First-principles data

Formula  System  Functional  Remark  Result
Ru (0001), bare  reaction Ru(EtCp)2 → C14H17Ru* + H* (by C-H scission; Ru(EtCp)2 = bis(ethylcyclopentadienyl)ruthenium) at a full inhibitor layer of butylphosphonic acid (bound by BuPO3H2 → PC4H10O3* + ½ H2; 5.7 per nm²), less one molecule per cell,, 1.57 nm² cell  r2SCAN+rVV10  the reference layer relaxed to a lower form  transition-state C–H distance (reacting atoms) 1.73 Å; transition-state H–Ru distance (reacting atoms) 2.06 Å; transition-state C–Ru distance (reacting atoms) 2.37 Å
W (110), bare  reaction Hf(NMe2)4 → C8H23HfN4* + H* (by C-H scission; Hf(NMe2)4 = tetrakis(dimethylamido)hafnium) at a full inhibitor layer of pyridine (bound by pyridine → C5H4N* + ½ H2; 4.7 per nm²), 1.48 nm² cell  r2SCAN+rVV10  the inhibitors move aside, over an unknown barrier  transition-state C–H distance (reacting atoms) 1.66 Å; transition-state H–W distance (reacting atoms) 2.64 Å; transition-state C–W distance (reacting atoms) 2.69 Å